Computed values

formula; symmetry; functional; result
Na2CuCaYS4; P-42m; PET-OMAD-S (machine-learned potential); elastic Debye temperature 269.4 K
Ag3 Cu3 O2; P1, #1; r²SCAN; "density of states within about 0.4 eV of the Fermi level 0.259 states/eV per atom; energy of mixing from Ag3O and Cu3O in the P-31m structure 25.79 meV/atom"